{"compound": "bare Cu(111) versus amorphous SiO2 with 4.1 OH per nm²", "system": "initial uptake of trimethylaluminium with no inhibitor, precursor at 10 Pa", "method": "transition-state theory on optB88-vdW//r2SCAN+rVV10 (no better than guessing on published processes)", "remark": "r2SCAN+rVV10 missed its lab check on sticking probabilities; first steps on ideal surfaces, not a film's selectivity; one patch of a glass that a learned potential made; the limits are for a further step that takes 1 s or no time; the slab has a lower form; this approach missed its lab check on selectivity; uptake on Cu(111) may be too high", "log10 uptake-rate ratio, Cu(111) over SiO2, at 150 °C (lower bound)": -8.7, "log10 uptake-rate ratio, Cu(111) over SiO2, at 250 °C (lower bound)": -7.9, "log10 uptake-rate ratio, Cu(111) over SiO2, at 350 °C (lower bound)": -7.4, "upper limit of the log10 uptake-rate ratio Cu(111)/SiO2 at 150 °C": 0.0, "upper limit of the log10 uptake-rate ratio Cu(111)/SiO2 at 250 °C": -0.2, "upper limit of the log10 uptake-rate ratio Cu(111)/SiO2 at 350 °C": -0.5}